* trigonal Rh₅Te₈ [No. 164], substitutional selenium on the tellurium site (Se_{Te}) (3-fold site), 1/16 substitution: r2SCAN meta-GGA density of states N(E) averaged over approximately E_F ± 0.4 eV 0.527 states/eV per atom
* HfTi3Ni2Si4 [Amm2]: r2SCAN meta-GGA density of states N(E) averaged over approximately E_F ± 0.4 eV 0.493 states/eV per atom, VRH shear modulus G 108.2 GPa, Young's modulus E in the Hill approximation 268.0 GPa, enthalpy of mixing ΔH_mix from the P4/mbm end members Ti₂NiSi₂ and Hf₂NiSi₂ 1.994 meV atom⁻¹, VRH Poisson's ratio 0.238, polycrystalline longitudinal sound velocity 6.981 km s⁻¹
* Cu3SbSe4 [I-42m], Rh substituting for Sb, 1 in 4: r2SCAN+SOC density of states N(E) averaged over approximately E_F ± 0.4 eV 0.363 states/eV per atom
* monoclinic VZrSe₄ [No. 10]: rVV10 density of states N(E) averaged over approximately E_F ± 0.4 eV 0.558 states/eV per atom, spin polarization ratio near the Fermi energy 68.74 %, highest spin moment of any atom 1.259 μB
* hexagonal Co₃Fe₂ [No. 187], substitutional ruthenium on the iron site (Ru_{Fe}) (site 1 of 2), doped with 6.25% ruthenium: DFT (PBEsol) (remark: doubtful) density of states N(E) averaged over approximately E_F ± 0.4 eV 1.246 states/eV per atom, spin polarization ratio near the Fermi energy -13.18 %, net spin magnetic moment per cell 23.52 μB, highest spin moment of any atom 1.610 μB
* Ta5MoN6 [P31m], As substituting for N (next to 5 Ta), 1 in 18: HSE06 hybrid DFT density of states N(E) averaged over approximately E_F ± 0.4 eV 0.208 states/eV per atom
* breathing pyrochlore Cr₄InCuS₈, substitutional titanium on the chromium site (Ti_{Cr}), 1/8 substitution: DFT (PBEsol) density of states N(E) averaged over approximately E_F ± 0.4 eV 0.197 states/eV per atom, spin polarization ratio near the Fermi energy -52.85 %, net spin magnetic moment per cell 20 μB, highest spin moment of any atom 2.727 μB
* orthorhombic MoHfSi [No. 62], neutral vacancy on the molybdenum sublattice (V_{Mo}), cell size N_atoms = 24: DFT (PBEsol) density of states N(E) averaged over approximately E_F ± 0.4 eV 0.422 states/eV per atom